Calculated properties

formula; space group; system; method; remark; result
amorphous multicomponent oxide with In, Ga and Zn cations in a mole ratio of 10:1:1; -; "In atom (bonded to 5 O; to 6 O without the defect; 3.04 Å from the defect) at interstitial H (charge -1; as a hydroxyl; nearest metals Ga at 2.7 Å, Zn at 2.7 Å, In at 2.8 Å, In at 3.0 Å and In at 3.2 Å)"; r2SCAN; "such values missed their lab check, which had only other elements; a learned potential made the glass; it may ionize in a larger cell; metals trap two of the electrons, and in HSE06 such forms are almost never as stable as charge +1; includes a lasting rearrangement of the glass; the sign means little, as η is near 1"; "quadrupole coupling C_Q of ¹¹⁵In 182 MHz; field-gradient asymmetry η 0.99"
clean AlAs(001)-c(4×4)β; -; reaction PH2C(CH3)3(g) → PHC(CH3)3* + H* (dissociative adsorption) at the two atoms of one dimer (bare As and bare As), the block's centre dimer, cell area 1.28 nm²; transition-state theory on r2SCAN+rVV10; this method missed its lab check on barriers; "log10 of the rate constant of crossing the barrier in s⁻¹ (from the adsorbed state, 400 °C) -0.4; log10 of the rate constant of crossing the barrier in s⁻¹ (from the adsorbed state, 550 °C) 2.1; log10 of the rate constant of crossing the barrier in s⁻¹ (from the adsorbed state, 700 °C) 3.8"
reactant adduct in the vapor-phase protolysis step Ta(NH2)3I2 + NH3 → Ta(NH2)4I + HI; -; spin multiplicity 1; r2SCAN-D4//ωB97X-D3(BJ); not checked against measurements; enthalpy at 298 K relative to the separated reactants -86.9 kJ/mol
BaF2 (111); -; reaction Ba* + 2 F* + Ga(NMe2)3(g) → Ba vacancy + BaF(NMe2)(g) + GaF(NMe2)2(g) at a top Ba atom (originally bonded to 7 F), 1.48 nm² supercell; ωB97M-V//r2SCAN+rVV10; r2SCAN+rVV10 missed its lab check on which materials etch; overall reaction energy per atom removed 7.22 eV
the aqueous cleavage of the Si-O bond of SiF3-OSiH3 (a cluster model of SiO2) by water; -; 6 further explicit waters, in pure water, associative path; r2SCAN-D4/SMD//B3LYP-D4; "this method missed its lab check; rough, as its top isn't a saddle"; "Gibbs energy barrier at 25 °C (largest rise from the reactants or any minimum reached first, even off the path) 28.5 kJ/mol; log10 of the Eyring rate per bond in s⁻¹ (25 °C, in pure water) 7.8"
4H-carborundum; -; (C_i–Mg_Si) defect complex, 4H, k site of the Si sublattice, charge state -1 with S = 1/2, near-Cs symmetry; DD-PBE0 on HSE06 geometries; -; "net spin on all the C atoms 0.76 electrons; net spin on all the Mg atoms 0.00 electrons; net spin on all the Si atoms 0.24 electrons"
α-quartz SiO2; P3221; Ag on Si's site, net spin 2 μB at charge +1 and 1 μB at charge 0; HISS; "the same atoms are lower as another defect; this method missed its lab check"; "transition level above valence band (+1/0) 1.28 eV; transition level below conduction band (+1/0) 7.70 eV"
wurtzite-type Zn0.67Mg0.33O containing 4.17 at.% substitutional selenium on an anion basis; -; 0 GPa, Zn32Mg16O46Se2 quasirandom supercell, single configuration; r2SCAN+rVV10; -; "effective coordination number of Se 4.0; mean bond length of Se 2.347 Å"
amorphous Ni60Nb40 with one Ni atom replaced by B; -; arithmetic mean over sites; RPBE on r2SCAN geometries; "not checked against measurements; a learned potential made the glass; only 2 sites gave a value; sites were chosen for an easy hop of the host's atom"; barrier to hop into a neighbouring Ni vacancy 0.47 eV
isolated Pt(ads) on biaxially strained Ir(111) (ε = −3%, compressive); -; -; PBEsol; the same calculation in r2SCAN+rVV10 missed its lab check on metal adatoms; adsorption energy from the free atom (negative if bound) -5.278 eV
ordered AlSb0.5As0.5; P-4m2; Ag_Al, alloy with an ordered atomic arrangement; DD-RSH-CAM; -; "highest stable charge 0.00 e; lowest stable charge -2 e"
monoclinic zirconium oxide; -; (Y_Zr–Nb_Zr) defect complex, ground-state configuration in each charge state; HSE06; not checked against measurements; "relaxation volume (charge 0) 2.4 Å³; slope of the formation energy with tensile biaxial strain in the (001) plane (charge 0) -26 meV/%; slope of the formation energy with tensile strain under uniaxial stress along [100] (charge 0) -11 meV/%"